Calculations on a C dangling bond (backed by three Si, a C adatom over a second-layer C) with N in place of the C near the interface of SiO2 on the polar faces of 4H-SiC (0.4 Å into the amorphous SiO₂ from interface 1, the Si face (0001) of 4H-SiC against SiO₂) with HISS (remark: one site in one model; shallow levels aren't counted; includes a wider rearrangement of the stack) yield a stable charge with the Fermi level at the VBM of 4H-SiC of 2 e and a stable charge with the Fermi level at the CBM of 4H-SiC of -1 e.